DFT results

formula  space group  case  method  remark  work function Φ [eV]  lab value
HfTiMoCo  F$\bar{4}$3m, #216  (110) facet, slab thickness = 4.4 Å  MS-B86bl  -  4.05  -
cerium antimonide  Fm$\bar{3}$m, #225  (001) facet, slab thickness = 6.3 Å  GGA-PBEsol  -  3.67  -
BaPtGa  P2$_{1}$3, #198  (001) facet, slab thickness = 10.2 Å  r²SCAN  -  2.88  -
Mo3Cr4  I4/mmm  (110) surface, 4.2 Å film  HISS  -  4.69  -
Hg  P63/mmc  (10-11) surface, 10.0 Å film  r²SCAN  doubtful  4.29  Hg (solid, R-3m): work function 4.43 eV (polycrystal, 173 K)
MgZr$_{5}$Zn$_{4}$  P4/mmm, #123  (101) facet, slab thickness = 9.7 Å  GGA-PBEsol  -  3.92  -
TiCoAl4  -  (010) film, about 10 Å thick (on the ordered crystal's own axes)  r²SCAN  -  4.26  -
ZnVO$_{3}$  Pnma, #62  (001) facet, slab thickness = 10.1 Å  GGA-PBEsol  -  4.67  -
TiTa$_{2}$Ru$_{4}$Al  R$\bar{3}$m, #166  (11$\bar{2}$0) facet, slab thickness = 6.5 Å  r²SCAN  -  4.70  -
MgY2Ag  -  (110) film, about 10 Å thick, with Au for the outermost Ag  r²SCAN  -  3.67  -
MoNi2Cu  P4/mmm  (110) surface, 7.3 Å film  HSE  -  4.36  -
NbW$_{4}$  C2/m, #12  (100) facet, slab thickness = 13.0 Å  HSE03  -  4.37  -
InGa$_{2}$N$_{2}$As  Imm2, #44  (010) facet, slab thickness = 3.6 Å  r²SCAN  -  3.47  -
Mn$_{8}$N  Fm$\bar{3}$m, #225  (111) facet, slab thickness = 8.2 Å  HSE  doubtful: this k-mesh is coarse for a metal  4.49  -
Ti$_{2}$SiAsTe$_{2}$  P$\bar{4}$m2, #115  isolated sheet, 3L  r²SCAN-L  doubtful  4.72  -
YbRu$_{2}$Si$_{2}$  -  thin film exposing the (100) face, thickness ≈ 8 Å  GGA-PBEsol  -  4.37  -
UMoC$_{2}$  Pnma, #62  (001) facet, slab thickness = 11.0 Å  r²SCAN+D3(BJ)-ATM  -  4.81  -
TaWS$_{3}$Te  -  antimony substituting for tellurium in a sheet, 1/6 substitution  HSE  doubtful  5.90  -
Ti$_{3}$Te  -  thin film exposing the (111) face, ≈7 Å thick, Ti → Sn substitution at the outermost Ti sites  MS1  -  3.86  -
VGe  P213  (001) surface, 4.8 Å film  GGA-PBEsol  -  4.21  -
CuZnBi  -  germanium substituting for bismuth in a sheet, 1/8 substitution  HSE  doubtful  4.11  -
Ni3GeSi2  -  (001) film, about 8 Å thick ({101} on the underlying tetragonal axes)  GGA-PBEsol  -  4.71  -
lead(IV) oxide  -  thin film exposing the (010) face, ≈15 Å thick, O → Se substitution at the outermost O sites  GGA-PBEsol  -  5.31  -
YRu4P2  P42/mnm  (001) surface, 5.6 Å film  GGA-PBEsol  -  4.43  -